| crystal | symmetry | case | theory | remark | result |
|---|---|---|---|---|---|
| monoclinic In<sub>5</sub>GaNAs<sub>5</sub> | Cm | - | HSE06 | doubtful: the step to a band edge, which was taken from another method's bands, may not hold here | calculated E<sub>g</sub> 0.00 eV |
| rhombohedral Ag<sub>3</sub>AsO<sub>3</sub> | R3c | +2% equibiaxial strain in (0001) | PBEsol | - | cell volume per atom 14.0 Å^3/atom |